compound, symmetry, case, method, remark, result
monoclinic ZrO2, P21/c, "F on O's site next to a vacancy of O, charge 0, spin 1/2, on the O site with 4 Zr at a mean 2.21 Å and the O site with 3 Zr at a mean 2.09 Å, about C1 symmetry, nucleus: F with 3 Zr at 2.14 to 2.27 Å, part of the defect, 2.23 Å from the atom with the most spin", DD-PBE0 on HSE06 geometries, -, isotropic ¹⁹F hyperfine coupling constant 14.7 MHz; anisotropic ¹⁹F hyperfine constant b (A∥ = a + 2b) 19.6 MHz; spin density integrated over the atom's Voronoi cell 0.042 electrons
La-doped HfO2/SiO2 gate stack on Si(001), -, O atom (bonded to 2 Si at 1.62 to 1.65 Å with an angle of 123°; 2.2 Å into the amorphous SiO2 from the Si/SiO2 interface at the channel's lower face) in a stack, HSE, one small model of the interface, ground-state O partial charge from intrinsic atomic orbitals -0.93 e